Simulation summary

| Compound | Space group | Functional | Distance to the next valence band [eV] |
|---|---|---|---|
| HoSbO4 | P21/c | r²SCAN | 0.00 |
| RuAl2 | Fddd | r²SCAN | 1.08 |
| orthorhombic TlCuZrSe2S | Cmcm | r²SCAN | 0.17 |
| monoclinic KLiGeCl4 | P21/m | r2SCAN+rVV10 | 0.26 |